formula & symmetry & system & functional & remark & result \\
\hline
ZnMoN₂ (zinc molybdenum nitride) & P6₃/mmc & (112̄0) facet, 4.3-Å-thick slab & SG4 & - & conduction band minimum below the vacuum level 4.0 eV \\
KLaS2 & R-3m & (11-20) surface, 12.7 Å film & HISS+SOC & - & calculated min. direct gap 3.619 eV \\
K₂UF₆ (potassium uranium fluoride) & P6̄2m & - & M11 & doubtful & calculated largest spacing between adjacent energy levels near the Fermi level 9.453 eV \\
YSrSe₂F & P4/nmm & (101) facet, 7.8-Å-thick slab & DFT-HSE06 & - & surface energy σ 0.5 J/m² \\
PbO₂ (lead oxide) & Pnma & - & MS0 & - & density of electronic states g(E) within roughly 0.4 eV on either side of the Fermi level 0.625 states/eV per atom \\
Pd₅HgP (palladium mercury phosphide) & P4/mmm & Au at the Hg position, on 1 of 4 sublattice sites & MS2 & - & density of electronic states g(E) within roughly 0.4 eV on either side of the Fermi level 0.482 states/eV per atom \\
In2AsSb & Pmc21 & neutral Sb vacancy, 32-atom cell & DFT-r2SCAN & - & average nearest-neighbor outward relaxation at the defect site -0.133 Å; maximum host-atom displacement 0.644 Å \\
Sc₃RhAl₃Si₂ (scandium rhodium aluminum silicide) & P6̄2m & - & DFT-r2SCAN & - & unit cell dimension a 6.592 Å; c 4.057 Å \\
MoCoNiSi₃ (molybdenum cobalt nickel silicide) & Pm & - & SCAN & - & density of electronic states g(E) within roughly 0.4 eV on either side of the Fermi level 0.487 states/eV per atom \\
Ti₃Fe₂Pd intermetallic & P4/mmm & - & EAM (force field) & - & mean atomic volume 15 Å^3/atom \\
ZrO₂ (zirconium oxide) & P4₂/nmc & Au at the Zr position, on 1 of 16 sublattice sites & r2SCAN+D3(BJ)-ATM & - & calculated HOMO-LUMO energy gap ΔEHL 0.850 eV \\
Fe2NiAl3 & P4/mmm & - & PBEsol+DMFT & - & long-time d-shell moment in the paramagnet (maximum over sites) 0.463 μB; largest instantaneous d-shell magnetic moment 1.674 μB \\
TaCo₂NiSi₅ (tantalum cobalt nickel silicide) & - & (11-20) film, thickness ≈ 8 Å, indices referred to the ordered cell & DFT-PBEsol & - & density of electronic states g(E) within roughly 0.2 eV on either side of the Fermi level 0.498 states/eV per atom \\
NiPt₂Ti₂ZrGe₃ & Cm & - & DFT-PBEsol & - & bulk modulus 160 GPa \\
NdScGe & I4/mmm & - & DFT-r2SCAN & - & mean atomic volume 25 Å^3/atom \\
CsScHgF6 & P312 & neutral Cs interstitial, 27-atom cell & DFT-r2SCAN & doubtful & total spin moment per cell 1 μB; largest atomic spin magnetic moment 0.214 μB \\